Simulation summary

compound	space group	case	method	remark	result
bare amorphous InGaZnO4	-	surface In atom (bonded to 4 O, and to I of the adsorbate; 1.1 Å below the adsorbate-free surface's top heavy atom) beside intact adsorbed SiH2I2, coverage 0.86 per nm²	r2SCAN on r2SCAN+rVV10 geometries	one small patch, and a learned potential made the glass; at best metastable, as a reacted form is lower	ground-state partial charge on In from Bader analysis 1.79 e; Bader charge of In with the core hole (hole charge included) 2.19 e
bare (110) face of InP	-	surface In atom (bonded to 3 P, and to O of the adsorbate; 2.3 Å below the adsorbate-free surface's top heavy atom; one of 2 alike) beside reacted O3 (split into 3 × O (on In and P)), areal coverage of 0.68 per square nanometer	r2SCAN on r2SCAN+rVV10 geometries	other products may be lower	ground-state partial charge on In from Bader analysis 1.08 e; Bader charge of In with the core hole (hole charge included) 1.26 e; initial-state In 3d5/2 CLS range over like atoms (max − min) 0.23 eV
bixbyite In2O3	Ia-3	C on O's site next to N on O's site, charge +3	r2SCAN meta-GGA	-	Bader effective charge of an individual In atom at a distance of 1.2 Å from the defect center 1.14 e; Bader effective charge of an individual O atom at a distance of 2.0 Å from the defect center -1.26 e; Bader effective charge of an individual O atom at a distance of 2.1 Å from the defect center -1.29 e; Bader effective charge of an individual In atom at a distance of 2.7 Å from the defect center 1.91 e; Bader effective charge of an individual O atom at a distance of 2.8 Å from the defect center -1.26 e; Bader effective charge of an individual O atom at a distance of 3.1 Å from the defect center -1.28 e